Calculated properties

Q: What does DFT-r2SCAN give for IrAs₂ (iridium diarsenide) [P2/c, monoclinic]?
A: The formation energy is -0.54 eV/atom.

Task: estimate the DFT-r2SCAN result for LiZr₂N₃ [R3m, rhombohedral].
Answer: formation energy -1.65 eV/atom

Task: estimate the r2SCAN+U result for BaPb₂F₆ [P3̄m1, trigonal].
Answer: formation energy -3.11 eV/atom

Task: estimate the r2SCAN+rVV10 result for Tl₂Nb₂O₇ [Fd3̄m, cubic].
Answer: formation energy -2.17 eV/atom

Task: estimate the DFT-r2SCAN result for Ta₄₈CrSi₁₅ [P1, triclinic].
Answer: formation energy -0.41 eV/atom

Q: What does DFT-r2SCAN give for CuSc12Ti12N20 [Pm] (no spin)?
A: The formation energy is -1.80 eV/atom.

Task: estimate the DFT-r2SCAN result for rock-salt ScN [Fm-3m].
Answer: formation energy -2.18 eV/atom
Experiment gives it a formation enthalpy of -284.5 kJ/mol, or -1.474 eV/atom (single crystal, 298 K).

Task: estimate the DFT-r2SCAN result for Fe₁₄AlSi [P4/mmm, tetragonal].
Answer: formation energy -0.11 eV/atom

Q: What does r2SCAN+rVV10 give for CsTaW₈Se₆S₁₂ [P6₃/mmc, hexagonal]?
A: The formation energy is -0.89 eV/atom.

Q: What does r2SCAN+rVV10 give for VW6MnZn8Al16 [Pm]?
A: The formation energy is -0.15 eV/atom.

Task: estimate the r2SCAN+rVV10 result for Ba₄Ge₂O [P2₁/m, monoclinic].
Answer: formation energy -1.21 eV/atom

Q: What does DFT-HSE06 give for BaNb₈O₁₄ [Pbam, orthorhombic]?
A: The formation energy is -2.64 eV/atom.

Task: estimate the r2SCAN+rVV10 result for CrTe₃O₁₂ [P2₁, monoclinic].
Answer: formation energy -1.18 eV/atom

Task: estimate the DFT-r2SCAN result for RbTi3N4 [P63/mmc].
Answer: formation energy -1.47 eV/atom

Task: estimate the DFT-r2SCAN result for Fe2Pd5Pt2 [C2/m].
Answer: formation energy -0.21 eV/atom

Q: What does DFT-HSE06 give for Cs₂TiW₂TeO₁₂ [C2/m, monoclinic]?
A: The formation energy is -2.10 eV/atom.

Q: What does r2SCAN+rVV10 give for Li3AsSe4 [I-42m]?
A: The formation energy is -0.82 eV/atom.

Task: estimate the DFT-r2SCAN result for Mg2Cu3Si [P63/mmc].
Answer: formation energy -0.24 eV/atom

Task: estimate the DFT-r2SCAN result for HfPO₃N [P4₁, tetragonal].
Answer: formation energy -2.45 eV/atom

Task: estimate the DFT-r2SCAN result for Rb₂CaCdF₆ [P4/nbm, tetragonal].
Answer: formation energy -3.22 eV/atom

Task: estimate the DFT-r2SCAN result for Co₁₀As₃ [P6₃/mmc, hexagonal].
Answer: formation energy 0.03 eV/atom

Q: What does DFT-PBEsol give for La₂Th₂TiN₅ [Immm, orthorhombic]?
A: The formation energy is -1.57 eV/atom.

Q: What does DFT-r2SCAN give for Li₃Mg₆TiTaO₁₂ [F222, orthorhombic]?
A: The formation energy is -2.90 eV/atom.

Q: What does r2SCAN+rVV10 give for W₂O₄(P₂O₇) [Pnma, orthorhombic]?
A: The formation energy is -2.29 eV/atom.

Task: estimate the DFT-r2SCAN result for W₁₂Ru₂₄Pd₆Be₆B₁₂H [Pm, monoclinic] (spin polarization neglected).
Answer: formation energy -0.21 eV/atom

Q: What does DFT-r2SCAN give for tetragonal chromium monoboride [I4₁/amd, tetragonal]?
A: The formation energy is -0.42 eV/atom.
As measured, CrB (orthorhombic, Cmcm) has a formation enthalpy of -75.4 kJ/mol.

Q: What does r2SCAN+U+rVV10 give for CuMgSe4O10 [P-1]?
A: The formation energy is -1.15 eV/atom.

Q: What does DFT-r2SCAN give for Ni₉Te₈ [P6̄m2, hexagonal]?
A: The formation energy is -0.08 eV/atom.

Q: What does DFT-r2SCAN give for HfGe [P2₁3, cubic]?
A: The formation energy is -0.48 eV/atom.

Task: estimate the DFT-r2SCAN result for Zr₆NiSb₂ [P6̄2m, hexagonal].
Answer: formation energy -0.65 eV/atom

Task: estimate the DFT-r2SCAN result for La₆ReO₁₂ [R3̄, rhombohedral].
Answer: formation energy -3.34 eV/atom

Q: What does DFT-PBEsol give for BaSr₂Sc₆Zr₆Sb₆S₃ [Immm, orthorhombic]?
A: The formation energy is -1.11 eV/atom.